## AuAl in R-3m
DFT (PBE) results
theoretical density: 10.60 g/cm^3
mean NN distance: 2.715 angstrom
lattice constant a: 3.185 angstrom
c: 11.99 angstrom
shortest interatomic distance involving Au: 2.715 angstrom
expt.: AuAl (monoclinic B31, P21/m): density 10.7 g/cm³

## Pr2SnPb2 in P4/mbm
DFT (PBEsol) results
theoretical density: 9.093 g/cm^3
mean NN distance: 3.109 angstrom
lattice constant a: 8.048 angstrom
c: 4.595 angstrom
mean first-shell distance at the Pb site: 3.007 angstrom

## tetrataenite (FeNi)
DFT (PBEsol) results
theoretical density: 8.830 g/cm^3
mean NN distance: 2.471 angstrom
lattice constant a: 2.471 angstrom
c: 3.528 angstrom
shortest interatomic distance involving Ni: 2.471 angstrom
expt.: a = 2.533, c = 3.582 Å (tetrataenite, X-ray diffraction); FeNi (tetrataenite, P4/mmm): density 8.28 g/cm³

## ordered In0.875Al0.125P in P-42m
DFT (r2SCAN) results
theoretical density: 4.481 g/cm^3
mean NN distance: 2.499 angstrom
lattice constant a: 5.847 angstrom
c: 11.69 angstrom
mean first-shell distance at the P site: 2.517 angstrom

## WReS4 in P-6m2
PBE+D3(BJ) results
theoretical density: 8.025 g/cm^3
mean NN distance: 2.402 angstrom
lattice constant a: 3.153 angstrom
c: 11.98 angstrom
mean W-site bond distance (CN = 6): 2.409 angstrom

## InBPAs in R3m, pressurized to 2.5 GPa
DFT (PBE) results
theoretical density: 5.435 g/cm^3
mean NN distance: 2.151 angstrom
minimum distance from B to its nearest neighbors: 1.909 angstrom
maximum first-shell bond length around boron: 2.102 angstrom
relative volume change: -9.656 %

## ZrN in P63/mmc, started as P63mc
DFT (PBEsol) results
theoretical density: 7.113 g/cm^3
mean NN distance: 2.311 angstrom
lattice constant a: 3.169 angstrom
c: 5.651 angstrom
shortest interatomic distance involving Zr: 2.311 angstrom
expt.: ZrN (Fm-3m): density 7.32 g/cm³ (theoretical density)

## In2NP in P-3m1
rev-vdW-DF2 results
theoretical density: 6.708 g/cm^3
mean NN distance: 2.506 angstrom
lattice constant a: 3.430 angstrom
c: 6.672 angstrom
mean In-site bond distance (CN = 3): 2.414 angstrom

## HfZr3O8 in Cmmm
DFT (PBE) results
theoretical density: 6.168 g/cm^3
mean NN distance: 2.109 angstrom

## cubic hafnium oxide
DFT (PBE) results
theoretical density: 10.57 g/cm^3
mean NN distance: 2.206 angstrom
lattice constant a: 5.096 angstrom
mean Hf-site bond distance (CN = 8): 2.206 angstrom
expt.: density 10.43 g/cm³ (cubic), a = 5.115 Å (fluorite)

## ordered AlP0.25As0.25Sb0.5 in P3m1
DFT (PBEsol) results
theoretical density: 3.749 g/cm^3
mean NN distance: 2.503 angstrom
lattice constant a: 4.139 angstrom
c: 13.66 angstrom
mean Al-site bond distance (CN = 4): 2.547 angstrom

## TiMoN2 in Pmm2
DFT (PBEsol) results
theoretical density: 7.443 g/cm^3
mean NN distance: 2.128 angstrom
lattice constant a: 2.749 angstrom
cell length b: 2.842 angstrom
c: 4.906 angstrom
mean Ti-site bond distance (CN = 6): 2.133 angstrom

## Pb3SSe2 in Immm
DFT (PBE) results
theoretical density: 7.728 g/cm^3
mean NN distance: 3.047 angstrom
lattice constant a: 4.343 angstrom
cell length b: 6.156 angstrom
c: 13.04 angstrom
mean Pb-site bond distance (CN = 6): 3.075 angstrom

## Mg5Cu2O7 in I4/mmm
DFT (PBE) results
theoretical density: 4.453 g/cm^3
mean NN distance: 2.105 angstrom
lattice constant a: 3.012 angstrom
c: 29.64 angstrom
mean Cu-site bond distance (CN = 6): 2.129 angstrom

## cubic cadmium sulfide in F-43m
DFT (PBEsol) results
theoretical density: 4.831 g/cm^3
mean NN distance: 2.527 angstrom
lattice constant a: 5.835 angstrom
mean S-site bond distance (CN = 4): 2.527 angstrom
expt.: density 4.82 g/cm³ (cubic), a = 5.82 Å (cubic, X-ray diffraction)

## PdCd3 in Pm-3m, +1.5% axial strain in the [001] direction
DFT (PBEsol) results
theoretical density: 10.21 g/cm^3
mean NN distance: 2.922 angstrom
minimum distance from Pd to its nearest neighbors: 2.922 angstrom
maximum first-shell bond length around palladium: 2.955 angstrom
mean strain normal to the load axis: -0.675 %